Q: What does transition-state theory on r²SCAN+rVV10 give for tricarbonyl(trimethylenemethane)ruthenium adsorbed on a full inhibitor layer of 1,3-dimethylimidazol-2-ylidene (bound by IMe → C5H7N2* + ½ H2; 3.8 per nm²) on bare Ru(0001) (1.57 nm² cell, gas at 10 Pa) (remark: not checked against measurements; with estimated vibrations)?
A: The log10 θ_mol,eq (fractional, non-reactive) at 250 °C is -9.2.

Task: estimate the transition-state theory on optB88-vdW//r²SCAN+rVV10 result for RuO4 adsorbed on a full inhibitor layer of 1-hexyne (bound by BuCCH → C6H9* + ½ H2; 6.1 per nm²), less one molecule per cell, on clean Cu(111) (1.48 nm² supercell, gas pressure 10 Pa) (remark: not checked against measurements; the inhibitors move aside, over an unknown barrier; with estimated vibrations).
Answer: log10 θ_mol,eq (fractional, non-reactive) at 250 °C 0.0